1. Zn-O cleavage step in wet etching of In, Ga, Zn or Sn oxide (e.g. IGZO or ITO) with aqueous HF (cluster model Zn(OH)(H2O)2-OZn(OH)(H2O)2), 3 further explicit waters, etchant at 1 mol/L, a path on which the metal first binds the new group: ωB97M-V/C-PCM//B3LYP-D4 (remark: this method missed its lab check; includes the metal's uptake of water; the metal may hold too few waters; forms with a further bridge, which can be much lower, were left out) Gibbs energy of the reactant complex relative to the separated reactants (25 °C) -28.0 kJ/mol, Gibbs energy of the first transition state relative to the separated reactants (Zn-F forms, 25 °C) -26.4 kJ/mol, Gibbs energy of the intermediate relative to the separated reactants (with the bond whole and a new group other than water on the metal, 25 °C) -40.4 kJ/mol, Gibbs energy of the second transition state relative to the separated reactants (Zn-O breaks, 25 °C) -13.3 kJ/mol, Gibbs energy of the product complex relative to the separated reactants (25 °C) -32.4 kJ/mol
2. OH⁻ attack on a WO2(OH)-OWO2OH cluster representing WO3 with W–O bond rupture in aqueous medium, 1 further explicit water, etchant at 1 mol/L, hydrolysis: LC-ωPBE-D3(BJ)/SMD//B3LYP-D4 (remark: this method missed its lab check; includes the metal's uptake of water; the metal may hold too few waters; with so few waters the separated reactants lie too high, so the etchant seems too reactive; forms with a further bridge, which can be much lower, were left out) Gibbs energy of the reactant complex relative to the separated reactants (25 °C) -106.1 kJ/mol, Gibbs energy of the transition state relative to the separated reactants (W-O breaks, 25 °C) -96.9 kJ/mol, Gibbs energy of the product complex relative to the separated reactants (25 °C) -105.8 kJ/mol
3. the aqueous oxidation of the Si-H bond of Si(SiH3)(OH)2-H (a cluster model of silicon) by H2O2, 3 further explicit waters, etchant at 1 mol/L, multistep oxidation: LC-ωPBE-D3(BJ)/SMD//B3LYP-D4 (remark: this method missed its lab check) Gibbs energy of the reactant complex relative to the separated reactants (25 °C) 23.8 kJ/mol, Gibbs energy of the intermediate relative to the separated reactants (adduct, 25 °C) 81.0 kJ/mol, Gibbs energy of the second transition state relative to the separated reactants (H-O forms, Si-H breaks, O-O breaks and H transfer, 25 °C) 140.8 kJ/mol, Gibbs energy of the product complex relative to the separated reactants (25 °C) -434.7 kJ/mol
4. hydrolytic cleavage of the gallium–nitrogen bond of the GaN model compound GaCl2(H2O)-NH2 by H2O in an aqueous medium, 3 further explicit waters, in pure water, hydrolysis: LC-ωPBE-D3(BJ)/SMD//B3LYP-D4 (remark: this method missed its lab check; includes the metal's uptake of water; the metal may hold too few waters) Gibbs energy of the reactant complex relative to the separated reactants (25 °C) 15.5 kJ/mol, Gibbs energy of the transition state relative to the separated reactants (Ga-N breaks, 25 °C) 54.3 kJ/mol, Gibbs energy of the product complex relative to the separated reactants (25 °C) 5.6 kJ/mol
5. the aqueous cleavage of the Ge-F bond of Ge(OH)3-F by acid hydrolysis with H3O⁺, 3 further explicit waters, etchant at 1 mol/L, associative path: ωB97M-V/SMD//B3LYP-D4 (remark: this method missed its lab check; probably too high, as the hydronium must stay beside the bond) Gibbs energy of the reactant complex relative to the separated reactants (25 °C) 32.3 kJ/mol, Gibbs energy of the first transition state relative to the separated reactants (Ge-O forms, 25 °C) 38.9 kJ/mol, Gibbs energy of the intermediate relative to the separated reactants (adduct, 25 °C) 33.0 kJ/mol, Gibbs energy of the second transition state relative to the separated reactants (Ge-F breaks and 2 H transfers, 25 °C) 70.0 kJ/mol, Gibbs energy of the product complex relative to the separated reactants (25 °C) 43.8 kJ/mol
6. the aqueous cleavage of the Ge-Ge bond of GeH(OH)2-GeH3 (a cluster model of germanium) by HF2⁻, 3 further explicit waters, etchant at 1 mol/L, associative path: PBE0-D3(BJ)/SMD//B3LYP-D4 (remark: this method missed its lab check) Gibbs energy of the reactant complex relative to the separated reactants (25 °C) 19.4 kJ/mol, Gibbs energy of the first transition state relative to the separated reactants (Ge-F forms, 25 °C) 47.4 kJ/mol, Gibbs energy of the first intermediate relative to the separated reactants (adduct, 25 °C) 40.9 kJ/mol, Gibbs energy of the second transition state relative to the separated reactants (Ge-Ge breaks, 25 °C) 121.0 kJ/mol, Gibbs energy of the second intermediate relative to the separated reactants (with the bond broken and a new group on the center, 25 °C) 114.0 kJ/mol, Gibbs energy of the third transition state relative to the separated reactants (2 H transfers, 25 °C) 113.5 kJ/mol
7. aqueous cleavage of the Si-O bond of Si(CH3)3-OSi(OH)3 (a cluster model of a silylated oxide or low-k film) by water (helped by NH4⁺), 3 further explicit waters, etchant at 1 mol/L, direct path with no adduct: r²SCAN-D4/SMD//B3LYP-D4 (remark: this method missed its lab check) Gibbs energy of the reactant complex relative to the separated reactants (25 °C) 15.0 kJ/mol, Gibbs energy of the transition state relative to the separated reactants (Si-O forms, Si-O breaks and 2 H transfers, 25 °C) 124.2 kJ/mol, Gibbs energy of the product complex relative to the separated reactants (25 °C) 27.6 kJ/mol
8. the aqueous cleavage of the Si-N bond of SiH-NH at a corner of the cage Si4(NH)6, whose other corners bear H (a cluster model of silicon nitride) by water, 3 further explicit waters, in pure water, associative path: r²SCAN-D4/SMD//B3LYP-D4 (remark: this method missed its lab check) Gibbs energy of the reactant complex relative to the separated reactants (25 °C) 5.9 kJ/mol, Gibbs energy of the first transition state relative to the separated reactants (Si-O forms and H transfer, 25 °C) 70.6 kJ/mol, Gibbs energy of the intermediate relative to the separated reactants (adduct, 25 °C) 27.2 kJ/mol, Gibbs energy of the second transition state relative to the separated reactants (Si-N breaks, 25 °C) 27.2 kJ/mol, Gibbs energy of the product complex relative to the separated reactants (25 °C) -107.0 kJ/mol
9. aqueous Si-N scission with HF as the etching species (Si(CH3)(NH2)2-NHSiH3 cluster for SiCN), 3 further explicit waters, etchant at 1 mol/L, associative path: PBE0-D3(BJ)/SMD//B3LYP-D4 (remark: this method missed its lab check) Gibbs energy of the reactant complex relative to the separated reactants (25 °C) -6.1 kJ/mol, Gibbs energy of the first transition state relative to the separated reactants (Si-O forms, 25 °C) 26.1 kJ/mol, Gibbs energy of the first intermediate relative to the separated reactants (adduct, 25 °C) -1.8 kJ/mol, Gibbs energy of the second transition state relative to the separated reactants (2 H transfers, 25 °C) 10.3 kJ/mol, Gibbs energy of the second intermediate relative to the separated reactants (adduct, 25 °C) -2.3 kJ/mol, Gibbs energy of the third transition state relative to the separated reactants (2 H transfers, 25 °C) -5.4 kJ/mol
10. Si–N bond-breaking reaction between H3PO4 and Si(OH)2-NH in the Si3N4 model ring Si(OH)2NH(SiH2NH) under aqueous conditions, 3 further explicit waters, etchant at 1 mol/L, associative path: ωB97M-V/SMD//B3LYP-D4 (remark: this method missed its lab check) Gibbs energy of the reactant complex relative to the separated reactants (25 °C) 4.4 kJ/mol, Gibbs energy of the intermediate relative to the separated reactants (adduct, 25 °C) -52.2 kJ/mol, Gibbs energy of the second transition state relative to the separated reactants (Si-N breaks, 25 °C) -51.2 kJ/mol, Gibbs energy of the product complex relative to the separated reactants (25 °C) -116.7 kJ/mol
11. aqueous cleavage of the Si-Si bond of SiF-Si under the dimer of a nine-atom cage cut from Si(100) and capped with H (a cluster model of silicon) by F⁻, 3 further explicit waters, etchant at 1 mol/L, associative path: PBE0-D3(BJ)/SMD//B3LYP-D4 (remark: this method missed its lab check) Gibbs energy of the reactant complex relative to the separated reactants (25 °C) 36.0 kJ/mol, Gibbs energy of the first intermediate relative to the separated reactants (adduct, 25 °C) 24.7 kJ/mol, Gibbs energy of the second intermediate relative to the separated reactants (with the bond broken and a new group on the center, 25 °C) 60.7 kJ/mol, Gibbs energy of the third intermediate relative to the separated reactants (with the bond broken and a new group on the center, 25 °C) 70.1 kJ/mol, Gibbs energy of the fourth transition state relative to the separated reactants (H transfer, 25 °C) 69.0 kJ/mol, Gibbs energy of the product complex relative to the separated reactants (25 °C) -54.9 kJ/mol
12. the aqueous cleavage of the Si-O bond of Si(OH)3-OB(OH)3⁻ (a cluster model of borosilicate glass) by HF, 3 further explicit waters, etchant at 1 mol/L, associative path: LC-ωPBE-D3(BJ)/SMD//B3LYP-D4 (remark: this method missed its lab check) Gibbs energy of the reactant complex relative to the separated reactants (25 °C) 1.1 kJ/mol, Gibbs energy of the first transition state relative to the separated reactants (Si-F forms and H transfer, 25 °C) 61.0 kJ/mol, Gibbs energy of the intermediate relative to the separated reactants (adduct, 25 °C) 13.7 kJ/mol, Gibbs energy of the second transition state relative to the separated reactants (Si-O breaks, 25 °C) 21.4 kJ/mol, Gibbs energy of the product complex relative to the separated reactants (25 °C) -5.4 kJ/mol
13. cleavage of the Si–Si bond in the Si cluster model SiH(OH)2-SiH3 by aqueous F⁻, 3 further explicit waters, etchant at 1 mol/L, associative path: ωB97M-V/C-PCM//B3LYP-D4 (remark: this method missed its lab check) Gibbs energy of the reactant complex relative to the separated reactants (25 °C) 9.2 kJ/mol, Gibbs energy of the first transition state relative to the separated reactants (Si-F forms, 25 °C) 31.3 kJ/mol, Gibbs energy of the intermediate relative to the separated reactants (adduct, 25 °C) 21.6 kJ/mol, Gibbs energy of the second transition state relative to the separated reactants (Si-Si breaks and H transfer, 25 °C) 31.4 kJ/mol, Gibbs energy of the product complex relative to the separated reactants (25 °C) -94.3 kJ/mol
14. H3PO4-assisted hydrolysis of the Si–N bond in the silicon nitride cluster model Si(NHSiH3)2(NH2)-NH2 in aqueous solution, 3 further explicit waters, etchant at 1 mol/L, associative path: PBE0-D3(BJ)/SMD//B3LYP-D4 (remark: this method missed its lab check) Gibbs energy of the reactant complex relative to the separated reactants (25 °C) -12.8 kJ/mol, Gibbs energy of the first transition state relative to the separated reactants (Si-O forms, 25 °C) 11.9 kJ/mol, Gibbs energy of the first intermediate relative to the separated reactants (adduct, 25 °C) -32.5 kJ/mol, Gibbs energy of the second transition state relative to the separated reactants (2 H transfers, 25 °C) -23.6 kJ/mol, Gibbs energy of the second intermediate relative to the separated reactants (adduct, 25 °C) -54.7 kJ/mol, Gibbs energy of the third transition state relative to the separated reactants (Si-O forms, 25 °C) -13.1 kJ/mol
15. Si-H bond cleavage in SiH(SiH3)2-H (Si cluster model) by aqueous F⁻, 4 further explicit waters, etchant at 1 mol/L, associative path: ωB97M-V/SMD//B3LYP-D4 (remark: this method missed its lab check) Gibbs energy of the reactant complex relative to the separated reactants (25 °C) 29.2 kJ/mol, Gibbs energy of the first transition state relative to the separated reactants (Si-F forms, 25 °C) 68.5 kJ/mol, Gibbs energy of the intermediate relative to the separated reactants (adduct, 25 °C) 51.5 kJ/mol, Gibbs energy of the second transition state relative to the separated reactants (Si-H breaks and H transfer, 25 °C) 112.0 kJ/mol, Gibbs energy of the product complex relative to the separated reactants (25 °C) -6.5 kJ/mol
16. aqueous-phase peroxyacetic acid oxidation of the Si-H bond in a Si(GeH3)F2-H cluster representing SiGe, 3 further explicit waters, etchant at 1 mol/L, multistep oxidation: ωB97M-V/C-PCM//B3LYP-D4 (remark: this method missed its lab check) Gibbs energy of the reactant complex relative to the separated reactants (25 °C) 30.5 kJ/mol, Gibbs energy of the first transition state relative to the separated reactants (Si-O forms and H transfer, 25 °C) 38.7 kJ/mol, Gibbs energy of the intermediate relative to the separated reactants (adduct, 25 °C) 47.6 kJ/mol, Gibbs energy of the second transition state relative to the separated reactants (H-O forms, Si-H breaks, O-O breaks and H transfer, 25 °C) 90.1 kJ/mol, Gibbs energy of the product complex relative to the separated reactants (25 °C) -434.6 kJ/mol
17. reaction of liquid water with Si(GeH3)(OH)2-H (a cluster model of SiGe) that breaks the Si-H bond, 3 further explicit waters, in pure water, associative path: ωB97M-V/C-PCM//B3LYP-D4 (remark: this method missed its lab check) Gibbs energy of the reactant complex relative to the separated reactants (25 °C) 10.4 kJ/mol, Gibbs energy of the intermediate relative to the separated reactants (adduct, 25 °C) 92.5 kJ/mol, Gibbs energy of the second transition state relative to the separated reactants (Si-H breaks and H transfer, 25 °C) 102.1 kJ/mol, Gibbs energy of the product complex relative to the separated reactants (25 °C) -73.7 kJ/mol
18. the aqueous oxidation of the Si-Sn bond of Si(OH)3-SnH3 (a cluster model of SiGeSn) by peracetic acid, 3 further explicit waters, etchant at 1 mol/L, multistep oxidation: LC-ωPBE-D3(BJ)/SMD//B3LYP-D4 (remark: this method missed its lab check) Gibbs energy of the reactant complex relative to the separated reactants (25 °C) 12.2 kJ/mol, Gibbs energy of the first transition state relative to the separated reactants (Si-O forms, 25 °C) 66.9 kJ/mol, Gibbs energy of the first intermediate relative to the separated reactants (adduct, 25 °C) 60.1 kJ/mol, Gibbs energy of the second transition state relative to the separated reactants (Si-Sn breaks and H transfer, 25 °C) 69.3 kJ/mol, Gibbs energy of the second intermediate relative to the separated reactants (with the bond broken and a new group on the center, 25 °C) 56.9 kJ/mol, Gibbs energy of the third transition state relative to the separated reactants (Sn-O forms and O-O breaks, 25 °C) 84.6 kJ/mol
19. aqueous cleavage of the Si-O bond of Si(OH)3-OAl(OH)3⁻ (a cluster model of a silicate of Al) by acid hydrolysis with H3O⁺, 3 further explicit waters, etchant at 1 mol/L, associative path: PBE0-D3(BJ)/SMD//B3LYP-D4 (remark: this method missed its lab check; includes the metal's uptake of water; the metal may hold too few waters; forms with a further bridge, which can be much lower, were left out) Gibbs energy of the reactant complex relative to the separated reactants (25 °C) -29.3 kJ/mol, Gibbs energy of the first intermediate relative to the separated reactants (adduct, 25 °C) 46.0 kJ/mol, Gibbs energy of the second transition state relative to the separated reactants (2 H transfers, 25 °C) 56.5 kJ/mol, Gibbs energy of the second intermediate relative to the separated reactants (adduct, 25 °C) 48.5 kJ/mol, Gibbs energy of the product complex relative to the separated reactants (25 °C) -2.5 kJ/mol
20. aqueous cleavage of the Si-O bond of Si(OSi(OH)3)F2-OSi(OH)3 (a cluster model of SiO2) by HF with H3O⁺, 3 further explicit waters, etchant at 1 mol/L, its parts already together, associative path: PBE0-D3(BJ)/SMD//B3LYP-D4 (remark: this method missed its lab check) Gibbs energy of the reactant complex relative to the separated reactants (25 °C) 11.0 kJ/mol, Gibbs energy of the first transition state relative to the separated reactants (Si-F forms and H transfer, 25 °C) 47.6 kJ/mol, Gibbs energy of the first intermediate relative to the separated reactants (adduct, 25 °C) 25.9 kJ/mol, Gibbs energy of the second intermediate relative to the separated reactants (adduct, 25 °C) 41.8 kJ/mol, Gibbs energy of the product complex relative to the separated reactants (25 °C) 24.8 kJ/mol
21. aqueous cleavage of the Sb-O bond of Sb(OH)2-OSb(OH)2 (a cluster model of the native oxide of a III-V compound of Sb) by HCl, 3 further explicit waters, etchant at 1 mol/L, its parts already together, associative path: ωB97M-V/C-PCM//B3LYP-D4 (remark: this method missed its lab check) Gibbs energy of the reactant complex relative to the separated reactants (25 °C) 23.4 kJ/mol, Gibbs energy of the first intermediate relative to the separated reactants (adduct, 25 °C) 1.2 kJ/mol, Gibbs energy of the second transition state relative to the separated reactants (H transfer, 25 °C) 9.1 kJ/mol, Gibbs energy of the second intermediate relative to the separated reactants (adduct, 25 °C) -12.7 kJ/mol, Gibbs energy of the product complex relative to the separated reactants (25 °C) -13.0 kJ/mol
22. the aqueous cleavage of the Ge-O bond of GeCl3-OGeH3 (a cluster model of GeO2) by OH⁻, 3 further explicit waters, etchant at 1 mol/L, associative path: PBE0-D3(BJ)/SMD//B3LYP-D4 (remark: this method missed its lab check) Gibbs energy of the reactant complex relative to the separated reactants (25 °C) 38.0 kJ/mol, Gibbs energy of the first transition state relative to the separated reactants (Ge-O forms and H transfer, 25 °C) 49.5 kJ/mol, Gibbs energy of the first intermediate relative to the separated reactants (adduct, 25 °C) -55.7 kJ/mol, Gibbs energy of the second transition state relative to the separated reactants (Ge-O forms, 25 °C) -26.6 kJ/mol, Gibbs energy of the second intermediate relative to the separated reactants (adduct, 25 °C) -33.0 kJ/mol, Gibbs energy of the third transition state relative to the separated reactants (2 H transfers, 25 °C) -9.8 kJ/mol
23. the aqueous cleavage of the Zr-N bond of Zr(OH)3-NHZr(OH)3 (a cluster model of the oxidised surface of a nitride of Zr) by HCl, 3 further explicit waters, etchant at 1 mol/L, its parts already together, a path on which the metal first binds the new group: ωB97M-V/SMD//B3LYP-D4 (remark: this method missed its lab check; includes the metal's uptake of water; the metal may hold too few waters; forms with a further bridge, which can be much lower, were left out) Gibbs energy of the reactant complex relative to the separated reactants (25 °C) -177.5 kJ/mol, Gibbs energy of the first transition state relative to the separated reactants (Zr-Cl forms, 25 °C) -153.8 kJ/mol, Gibbs energy of the intermediate relative to the separated reactants (with the bond whole and a new group other than water on the metal, 25 °C) -192.7 kJ/mol, Gibbs energy of the product complex relative to the separated reactants (25 °C) -236.2 kJ/mol
24. reaction Si(OH)F2-SiH3 + H2O (Si-Si cleavage, aqueous, Si cluster model), 3 further explicit waters, in pure water, associative path: ωB97M-V/SMD//B3LYP-D4 (remark: this method missed its lab check) Gibbs energy of the reactant complex relative to the separated reactants (25 °C) 14.5 kJ/mol, Gibbs energy of the first transition state relative to the separated reactants (Si-O forms and 2 H transfers, 25 °C) 54.8 kJ/mol, Gibbs energy of the intermediate relative to the separated reactants (adduct, 25 °C) 33.4 kJ/mol, Gibbs energy of the second transition state relative to the separated reactants (Si-Si breaks and 3 H transfers, 25 °C) 93.3 kJ/mol, Gibbs energy of the product complex relative to the separated reactants (25 °C) -106.1 kJ/mol
25. Ge–H bond scission by OH⁻(aq) in the GeH(GeH3)2-H cluster model of germanium, 2 further explicit waters, etchant at 1 mol/L, associative path: ωB97M-V/SMD//B3LYP-D4 (remark: this method missed its lab check) Gibbs energy of the reactant complex relative to the separated reactants (25 °C) 29.0 kJ/mol, Gibbs energy of the first transition state relative to the separated reactants (Ge-O forms, 25 °C) 81.3 kJ/mol, Gibbs energy of the first intermediate relative to the separated reactants (adduct, 25 °C) 77.7 kJ/mol, Gibbs energy of the second intermediate relative to the separated reactants (with the bond broken and a new group on the center, 25 °C) 109.1 kJ/mol, Gibbs energy of the third transition state relative to the separated reactants (H transfer, 25 °C) 110.5 kJ/mol, Gibbs energy of the product complex relative to the separated reactants (25 °C) 19.1 kJ/mol
26. the aqueous cleavage of the Si-Ge bond of Si(GeH3)2(OH)-GeH3 (a cluster model of SiGe) by HF2⁻, 3 further explicit waters, etchant at 1 mol/L, associative path: PBE0-D3(BJ)/SMD//B3LYP-D4 (remark: this method missed its lab check) Gibbs energy of the reactant complex relative to the separated reactants (25 °C) 18.5 kJ/mol, Gibbs energy of the first transition state relative to the separated reactants (Si-F forms and 2 H transfers, 25 °C) 58.5 kJ/mol, Gibbs energy of the first intermediate relative to the separated reactants (adduct, 25 °C) 51.8 kJ/mol, Gibbs energy of the second transition state relative to the separated reactants (Si-Ge breaks, 25 °C) 62.1 kJ/mol, Gibbs energy of the third intermediate relative to the separated reactants (with the bond broken and a new group on the center, 25 °C) 65.6 kJ/mol, Gibbs energy of the fourth transition state relative to the separated reactants (H transfer, 25 °C) 67.3 kJ/mol
27. aqueous cleavage of the Si-Cl bond of Si(OSiH3)3-Cl (a cluster model of SiO2 with leftover Cl) by water (helped by HF), 3 further explicit waters, etchant at 1 mol/L, associative path: LC-ωPBE-D3(BJ)/SMD//B3LYP-D4 (remark: this method missed its lab check) Gibbs energy of the reactant complex relative to the separated reactants (25 °C) 34.5 kJ/mol, Gibbs energy of the first transition state relative to the separated reactants (Si-O forms, 25 °C) 61.1 kJ/mol, Gibbs energy of the intermediate relative to the separated reactants (adduct, 25 °C) 54.5 kJ/mol, Gibbs energy of the product complex relative to the separated reactants (25 °C) 4.3 kJ/mol
28. aqueous cleavage of the Si-B bond of Si(OH)3-BH3⁻ (a cluster model of boron-doped silicon) by HF, 3 further explicit waters, etchant at 1 mol/L, direct path with no adduct: DLPNO-CCSD(T)/CBS//B3LYP-D4 plus ωB97M-V/SMD solvation (remark: this method missed its lab check) Gibbs energy of the reactant complex relative to the separated reactants (25 °C) 18.9 kJ/mol, Gibbs energy of the first transition state relative to the separated reactants (H transfer, 25 °C) 79.6 kJ/mol, Gibbs energy of the intermediate relative to the separated reactants (with the bond whole, 25 °C) 15.8 kJ/mol, Gibbs energy of the second transition state relative to the separated reactants (Si-F forms and Si-B breaks, 25 °C) 39.0 kJ/mol, Gibbs energy of the product complex relative to the separated reactants (25 °C) -109.8 kJ/mol
29. aqueous cleavage of the Si-C bond of Si(OH)3-CH2Cl (a cluster model of a low-k film, as made or after a plasma) by water, 3 further explicit waters, in pure water, associative path: ωB97M-V/C-PCM//B3LYP-D4 (remark: this method missed its lab check) Gibbs energy of the reactant complex relative to the separated reactants (25 °C) 8.1 kJ/mol, Gibbs energy of the intermediate relative to the separated reactants (adduct, 25 °C) 56.4 kJ/mol, Gibbs energy of the second transition state relative to the separated reactants (Si-C breaks and 2 H transfers, 25 °C) 173.4 kJ/mol, Gibbs energy of the product complex relative to the separated reactants (25 °C) -87.7 kJ/mol
30. HF2⁻-induced Si–Si cleavage of Si(SiH3)2(OH)-SiH3 in water (cluster model for Si), 4 further explicit waters, etchant at 1 mol/L, associative path: LC-ωPBE-D3(BJ)/SMD//B3LYP-D4 (remark: this method missed its lab check) Gibbs energy of the reactant complex relative to the separated reactants (25 °C) 22.9 kJ/mol, Gibbs energy of the first transition state relative to the separated reactants (Si-F forms and 2 H transfers, 25 °C) 58.8 kJ/mol, Gibbs energy of the first intermediate relative to the separated reactants (adduct, 25 °C) 43.0 kJ/mol, Gibbs energy of the second intermediate relative to the separated reactants (with the bond broken and a new group on the center, 25 °C) 85.3 kJ/mol, Gibbs energy of the third transition state relative to the separated reactants (2 H transfers, 25 °C) 85.2 kJ/mol, Gibbs energy of the product complex relative to the separated reactants (25 °C) -70.2 kJ/mol
31. aqueous oxidation of the Si-H bond of Si(OH)-H on an edge of a ten-atom cage cut from silicon and capped with H, as on a (100) face (a cluster model of silicon) by H2O2, 3 further explicit waters, etchant at 1 mol/L, multistep oxidation: LC-ωPBE-D3(BJ)/SMD//B3LYP-D4 (remark: this method missed its lab check) Gibbs energy of the reactant complex relative to the separated reactants (25 °C) 23.3 kJ/mol, Gibbs energy of the intermediate relative to the separated reactants (adduct, 25 °C) 78.6 kJ/mol, Gibbs energy of the second transition state relative to the separated reactants (H-O forms, Si-H breaks, O-O breaks and H transfer, 25 °C) 139.0 kJ/mol, Gibbs energy of the product complex relative to the separated reactants (25 °C) -421.5 kJ/mol
32. aqueous Ge-Si scission with HF as the etching species (GeH(SiH3)2-SiH3 cluster for SiGe), 3 further explicit waters, etchant at 1 mol/L, direct path with no adduct: ωB97M-V/C-PCM//B3LYP-D4 (remark: this method missed its lab check) Gibbs energy of the reactant complex relative to the separated reactants (25 °C) 38.0 kJ/mol, Gibbs energy of the transition state relative to the separated reactants (Ge-F forms, Ge-Si breaks and 4 H transfers, 25 °C) 198.6 kJ/mol, Gibbs energy of the product complex relative to the separated reactants (25 °C) 28.7 kJ/mol